First-principles data

Ca3GaNa3P4 (P6_3mc) by r2SCAN (remark: signs depend on the cell's orientation) → electronic contribution to the electro-optic coefficient r13 1.41 pm/V, electronic contribution to the electro-optic coefficient r33 -1.89 pm/V, electronic contribution to the electro-optic coefficient r51 1.28 pm/V
Mo3Se2S4 (P3m1) by r2SCAN and r2SCAN+rVV10 (remark: signs depend on the cell's orientation) → electronic contribution to the electro-optic coefficient r33 1.17 pm/V, electronic contribution to the electro-optic coefficient r51 -0.18 pm/V, electronic contribution to the electro-optic coefficient r13 -0.07 pm/V, electronic contribution to the electro-optic coefficient r22 -0.04 pm/V
AsO5Sb (P2_12_12_1) by r2SCAN (remark: signs depend on the cell's orientation) → electronic contribution to the electro-optic coefficient r63 -0.17 pm/V, electronic contribution to the electro-optic coefficient r52 -0.17 pm/V, electronic contribution to the electro-optic coefficient r41 -0.18 pm/V
Cs4Se9Sn3Sr (R3) by r2SCAN and r2SCAN+rVV10 (remark: signs depend on the cell's orientation) → electronic contribution to the electro-optic coefficient r33 4.76 pm/V, electronic contribution to the electro-optic coefficient r22 -2.54 pm/V, electronic contribution to the electro-optic coefficient r51 -1.55 pm/V, electronic contribution to the electro-optic coefficient r13 -1.55 pm/V, electronic contribution to the electro-optic coefficient r11 1.02 pm/V, electronic contribution to the electro-optic coefficient r41 0.00 pm/V
Sc2(SeO3)3·3H2O (R3c) by r2SCAN (remark: signs depend on the cell's orientation) → electronic contribution to the electro-optic coefficient r33 1.21 pm/V, electronic contribution to the electro-optic coefficient r13 -0.36 pm/V, electronic contribution to the electro-optic coefficient r51 -0.35 pm/V, electronic contribution to the electro-optic coefficient r22 0.10 pm/V
ordered MgTe0.5Se0.5 (R3m) by r2SCAN and r2SCAN+rVV10 (remark: signs depend on the cell's orientation) → electronic contribution to the electro-optic coefficient r13 0.69 pm/V, electronic contribution to the electro-optic coefficient r22 0.90 pm/V, electronic contribution to the electro-optic coefficient r51 0.69 pm/V, electronic contribution to the electro-optic coefficient r33 -1.35 pm/V
hexagonal ILiO3 by r2SCAN (remark: signs depend on the cell's orientation) → electronic contribution to the electro-optic coefficient r33 2.83 pm/V, electronic contribution to the electro-optic coefficient r51 2.32 pm/V, electronic contribution to the electro-optic coefficient r13 2.01 pm/V, electronic contribution to the electro-optic coefficient r41 0.00 pm/V
Al2Ca2O7Si (P2_1) by r2SCAN (remark: signs depend on the cell's orientation) → electronic contribution to the electro-optic coefficient r43 0.08 pm/V, electronic contribution to the electro-optic coefficient r52 -0.10 pm/V, electronic contribution to the electro-optic coefficient r12 -0.07 pm/V, electronic contribution to the electro-optic coefficient r32 0.08 pm/V, electronic contribution to the electro-optic coefficient r63 -0.10 pm/V, electronic contribution to the electro-optic coefficient r41 -0.10 pm/V